Computed values

rev-vdW-DF2//r2SCAN+rVV10 run on fluorinated anatase TiO2(101) at an F density of 10.3 per nm², reaction Ti(Me2amd)* + 3 F* → Ti vacancy + TiF3(Me2amd)(g) (Me2amd = N,N'-dimethylacetamidinate) at a top Ti atom (originally bonded to 4 O and 2 F), 1.16 nm² supercell (remark: not checked against measurements) finished: energy cost of releasing the etch product from the surface into the gas phase = 3.02 eV
RPBE//r2SCAN+rVV10 run on SnO2 (rutile, P4₂/mnm, clean (110) surface), reaction Sn(CF3COO)4* + 4 H* (on O) → Sn vacancy holding 4 H + Sn(CF3COO)4(g) at a top Sn atom (originally bonded to 5 O), 1.29 nm² supercell (remark: not checked against measurements; a state may be metastable; crowded by its periodic images; sensitive to the slab's thickness) finished: energy cost of releasing the etch product from the surface into the gas phase = 0.21 eV
HSE06-D3(BJ)//r2SCAN+rVV10 run on β-ZrF4(100) carrying one extra ZrF4 formula unit, reaction Zr(HCOO)3* + F* → ZrF(HCOO)3(g) at the added Zr atom (originally bonded to 6 F), 1.54 nm² supercell (remark: not checked against measurements) finished: energy cost of releasing the etch product from the surface into the gas phase = 3.22 eV
rev-vdW-DF2//r2SCAN+rVV10 run on SnF4 (001), reaction SnH3* + F* → Sn vacancy + SnH3F(g) at a top Sn atom (originally bonded to 6 F), 1.65 nm² supercell (remark: not checked against measurements; a state may be metastable) finished: energy cost of releasing the etch product from the surface into the gas phase = 2.84 eV
HSE06-D3(BJ)//r2SCAN+rVV10 run on 5-coordinate surface site on α-AlF3(01-12), reaction Al(CH3COO)3* → Al vacancy + Al(CH3COO)3(g) at a top Al atom (originally bonded to 5 F), 1.92 nm² supercell (remark: not checked against measurements; a state may be metastable) finished: energy cost of releasing the etch product from the surface into the gas phase = 5.06 eV
rev-vdW-DF2//r2SCAN+rVV10 run on glassy HfOF2, reaction Hf(acac)2* + 2 F* → Hf vacancy + HfF2(acac)2(g) at a top Hf atom (originally bonded to 6 F), 1.39 nm² supercell (remark: not checked against measurements; a state may be metastable; one site of one small amorphous model) finished: energy cost of releasing the etch product from the surface into the gas phase = 2.52 eV
rev-vdW-DF2//r2SCAN+rVV10 run on (111)-oriented bixbyite Sc2O3 with a clean surface, reaction Sc(CH3COO)3* + 3 H* (on O) → Sc vacancy holding 3 H + Sc(CH3COO)3(g) at a top Sc atom (originally bonded to 5 O), 1.67 nm² supercell (remark: not checked against measurements; a state may be metastable) finished: energy cost of releasing the etch product from the surface into the gas phase = 4.99 eV
ωB97M-V//r2SCAN+rVV10 run on LaF3 (0001), reaction La(dmae)2* + F* → La vacancy + LaF(dmae)2(g) (dmae = 2-dimethylaminoethoxide) at a top La atom (originally bonded to 9 F), 1.33 nm² supercell (remark: not checked against measurements; a state may be metastable; crowded by its periodic images) finished: energy cost of releasing the etch product from the surface into the gas phase = 7.14 eV
RPBE//r2SCAN+rVV10 run on FeCl2 (10-14), reaction Fe(CH3CN)* + 2 Cl* → Fe vacancy + FeCl2(CH3CN)(g) at a top Fe atom (originally bonded to 5 Cl), 1.50 nm² supercell (remark: not checked against measurements; includes a rearrangement of the surface; its electronic state is in doubt; the vacancy's form may be peculiar to r2SCAN+rVV10) finished: energy cost of releasing the etch product from the surface into the gas phase = -0.25 eV
HSE06-D3(BJ)//r2SCAN+rVV10 run on fluorinated m-ZrO2(-111) with 18.0 F/nm², reaction Zr(NMe3)* + 4 F* → Zr vacancy + ZrF4(NMe3)(g) at a top Zr atom (originally bonded to 6 F; already out on the surface, 6.4 Å from its lattice site), rebuilt surface geometry, in-plane cell area 1.33 nm² (remark: not checked against measurements; the surface has many rebuilt forms, and lower ones may exist; the surface is metastable, as it has a lower form) finished: energy cost of releasing the etch product from the surface into the gas phase = 3.10 eV
RPBE//r2SCAN+rVV10 run on CuCl2 (001), reaction Cu(PF3)2* + 2 Cl* → Cu vacancy + CuCl2(PF3)2(g) at a top Cu atom (originally bonded to 4 Cl), 1.67 nm² supercell (remark: not checked against measurements; a lower magnetic state may exist; an electron also moves, which the equation doesn't show; another spin state is close in energy; its electronic state is in doubt) finished: energy cost of releasing the etch product from the surface into the gas phase = 0.02 eV
r2SCAN+rVV10 run on clean (0001) facet of α-Al2O3, reaction AlCl3(N2H4)2* + 3 H* (on O) → Al vacancy holding 3 H + AlCl3(N2H4)2(g) at a top Al atom (originally bonded to 3 O), 1.37 nm² supercell (remark: not checked against measurements; a state may be metastable) finished: energy cost of releasing the etch product from the surface into the gas phase = 4.03 eV
rev-vdW-DF2//r2SCAN+rVV10 run on CrF3(01-12) at its fivefold site, reaction Cr(acac)2* + F* → Cr vacancy + CrF(acac)2(g) at a top Cr atom (originally bonded to 5 F), 1.27 nm² cell (remark: not checked against measurements; a state may be metastable; crowded by its periodic images; includes a rearrangement of the surface; its electronic state is in doubt) finished: energy cost of releasing the etch product from the surface into the gas phase = 5.33 eV
HSE06-D3(BJ)//r2SCAN+rVV10 run on F-covered bixbyite In2O3(111) with 3.4 F atoms per nm², reaction In(THF)* + 3 F* → In vacancy + InF3(THF)(g) at a top In atom (originally bonded to 3 O and 3 F), 1.78 nm² supercell (remark: not checked against measurements; a state may be metastable) finished: energy cost of releasing the etch product from the surface into the gas phase = 5.46 eV
RPBE//r2SCAN+rVV10 run on ScF3(100) at its fivefold site, reaction Sc(CH3CN)2* + 3 F* → Sc vacancy + ScF3(CH3CN)2(g) at a top Sc atom (originally bonded to 5 F), 1.62 nm² supercell (remark: not checked against measurements; a state may be metastable; includes a rearrangement of the surface; the vacancy's form may be peculiar to r2SCAN+rVV10) finished: energy cost of releasing the etch product from the surface into the gas phase = 3.69 eV
RPBE//r2SCAN+rVV10 run on InF3 (01-12), reaction In(THF)* + 3 F* → In vacancy + InF3(THF)(g) at a top In atom (originally bonded to 6 F), 1.17 nm² supercell (remark: not checked against measurements) finished: energy cost of releasing the etch product from the surface into the gas phase = 2.67 eV
rev-vdW-DF2//r2SCAN+rVV10 run on bare (0001) surface of hexagonal La2O3, reaction LaCl3(py)* + 3 H* (on O) → La vacancy holding 3 H + LaCl3(py)(g) (py = pyridine) at a top La atom (originally bonded to 6 O), 1.20 nm² supercell (remark: not checked against measurements; a state may be metastable) finished: energy cost of releasing the etch product from the surface into the gas phase = 3.79 eV
ωB97M-V//r2SCAN+rVV10 run on ZnF2(110), reaction Zn(N2H4)2* + 2 F* → Zn vacancy + ZnF2(N2H4)2(g) at a top Zn atom (originally bonded to 5 F), 1.65 nm² cell (remark: not checked against measurements; a state may be metastable) finished: energy cost of releasing the etch product from the surface into the gas phase = 4.72 eV
r2SCAN+rVV10 run on SrF2 (111), reaction Sr(CO)2* + 2 F* → Sr vacancy + SrF2(CO)2(g) at a top Sr atom (originally bonded to 7 F), 1.29 nm² supercell (remark: not checked against measurements; a state may be metastable) finished: energy cost of releasing the etch product from the surface into the gas phase = 4.65 eV
rev-vdW-DF2//r2SCAN+rVV10 run on glassy ZrF4, reaction Zr(PMe3)2* + 4 F* → Zr vacancy + ZrF4(PMe3)2(g) at a top Zr atom (originally bonded to 6 F), 1.39 nm² supercell (remark: not checked against measurements; a state may be metastable; one site of one small amorphous model) finished: energy cost of releasing the etch product from the surface into the gas phase = 2.96 eV
RPBE//r2SCAN+rVV10 run on MgF2(110), reaction Mg(OiPr)2* → Mg vacancy + Mg(OiPr)2(g) at a top Mg atom (originally bonded to 5 F), 1.58 nm² cell (remark: not checked against measurements; a state may be metastable) finished: energy cost of releasing the etch product from the surface into the gas phase = 2.78 eV
r2SCAN+rVV10 run on glassy HfF4, reaction HfH4* → Hf vacancy + HfH4(g) at a top Hf atom (originally bonded to 6 F), 1.39 nm² supercell (remark: not checked against measurements; includes a rearrangement of the surface; one site of one small amorphous model) finished: energy cost of releasing the etch product from the surface into the gas phase = 4.14 eV
r2SCAN+rVV10 run on CaO(100) at zero adsorbate coverage, reaction Ca(HCOO)2* + 2 H* (on O) → Ca vacancy holding 2 H + Ca(HCOO)2(g) at a top Ca atom (originally bonded to 5 O), 1.37 nm² supercell (remark: not checked against measurements; a state may be metastable) finished: energy cost of releasing the etch product from the surface into the gas phase = 4.15 eV
r2SCAN+rVV10 run on LiF (100), reaction Li(SCH3)* → Li vacancy + Li(SCH3)(g) at a top Li atom (originally bonded to 5 F), 1.18 nm² supercell (remark: not checked against measurements) finished: energy cost of releasing the etch product from the surface into the gas phase = 3.42 eV
RPBE//r2SCAN+rVV10 run on beta-PbF2 (111), reaction Pb(py)2* + 2 F* → Pb vacancy + PbF2(py)2(g) (py = pyridine) at a top Pb atom (originally bonded to 7 F), 1.35 nm² supercell (remark: not checked against measurements; a state may be metastable; crowded by its periodic images; the vacancy's form may be peculiar to r2SCAN+rVV10) finished: energy cost of releasing the etch product from the surface into the gas phase = 0.66 eV
ωB97M-V//r2SCAN+rVV10 run on BaF2 (111), reaction Ba(TMEDA)* + 2 F* → Ba vacancy + BaF2(TMEDA)(g) (TMEDA = tetramethylethylenediamine) at a top Ba atom (originally bonded to 7 F), 1.48 nm² supercell (remark: not checked against measurements) finished: energy cost of releasing the etch product from the surface into the gas phase = 5.89 eV
r2SCAN+rVV10 run on CoF2 (110), reaction Co(hfac)2* → Co vacancy + Co(hfac)2(g) at a top Co atom (originally bonded to 5 F), 1.25 nm² supercell (remark: not checked against measurements; another spin state is close in energy) finished: energy cost of releasing the etch product from the surface into the gas phase = 3.32 eV
HSE06-D3(BJ)//r2SCAN+rVV10 run on NiCl2(10-14) with one added NiCl2 unit, reaction Ni(C2H5)2* → Ni(C2H5)2(g) at the added Ni atom (originally bonded to 4 Cl), 1.44 nm² cell (remark: not checked against measurements) finished: energy cost of releasing the etch product from the surface into the gas phase = 1.27 eV